Computed values

manganese(III) sulfide in R-3c, No. 167
functional: optB86b-vdW
density of electronic states g(E) within roughly 0.2 eV on either side of the Fermi level: 0.573 states/eV per atom
largest on-site spin moment: 2.089 μ_B

Co2VY2 in Immm, No. 71
functional: BEEF-vdW
density of electronic states g(E) within roughly 0.2 eV on either side of the Fermi level: 1.180 states/eV per atom

Ni4Co3Fe3 in P3m1, No. 156
functional: r²SCAN
density of electronic states g(E) within roughly 0.2 eV on either side of the Fermi level: 0.850 states/eV per atom
spin polarisation in the vicinity of the Fermi level: -69.13 %
largest on-site spin moment: 2.711 μ_B

RuNiSrGe2 in I-4m2, No. 119, biaxially strained by +0.8% in the (100) plane
functional: SCAN
density of electronic states g(E) within roughly 0.2 eV on either side of the Fermi level: 0.320 states/eV per atom

Ti3S4Te2 in P-3m1, No. 164
functional: TPSS
density of electronic states g(E) within roughly 0.2 eV on either side of the Fermi level: 0.387 states/eV per atom

Al5Zn3Sr2 in P-4m2, No. 115, biaxially strained by -1.5% in the (110) plane
functional: GGA-PBEsol
remark: doubtful
density of electronic states g(E) within roughly 0.2 eV on either side of the Fermi level: 0.340 states/eV per atom

Al3AuZr2 in R-3m, No. 166
functional: vdW-DF-cx
density of electronic states g(E) within roughly 0.2 eV on either side of the Fermi level: 0.729 states/eV per atom

khatyrkite (CuAl2), biaxially strained by -2.4% in the (100) plane
functional: r²SCAN+D3(BJ)
density of electronic states g(E) within roughly 0.2 eV on either side of the Fermi level: 0.307 states/eV per atom
average in-plane normal stress (+ tensile, − compressive): -5.797 GPa